First-principles data

A Ge atom (bonded to 2 Si at 2.35 to 2.41 Å and 1 Ge at 2.42 Å; 0.0 Å from the defect's centre; 1.4 Å into the Si0.75Ge0.25 from the interface) at a Ge dangling bond (backed by two Si and one Ge) (charge 0; spin moment 1 μB; 1.4 Å into the Si0.75Ge0.25 from the interface) in a stack of unstrained Si0.75Ge0.25(001) with an overlayer of SiO2 was studied in HSE06 (remark: one small model of the interface; the alloy is an ordered stand-in), where its germanium partial atomic charge (IAO scheme, ground state) equals -0.04 e.